First-principles data

Cd2PCl (11-20) surface in R3m, rhombohedral, thickness t = 10.8 Å
functional: WC
remark: doubtful: it includes the strain energy of another functional's geometry
surface energy γ: 0.30 J/m^2